First-principles data

Within r²SCANh, KNa2Au3AsP [R3m] is found to have a mixing energy relative to KNa2Au3As2 and KNa2Au3P2 in the R-3m structure of 0.259 meV atom⁻¹.